Within ωB97M-V//ωB97X-D3(BJ), the gas-phase reaction HfCpCl3 + SiH3OH → Hf(OSiH3)Cl3 + CpH (second reactant: a molecular model of a lone silanol, in its smallest model; surface modeled: silica) (remark: not checked against measurements) is found to have a ΔG_rxn (100 °C, 1 bar) of 2.1 kJ/mol, a ΔG_rxn (200 °C, 1 bar) of 1.8 kJ/mol, a ΔG_rxn (300 °C, 1 bar) of 1.7 kJ/mol and a ΔG_rxn (400 °C, 1 bar) of 1.8 kJ/mol.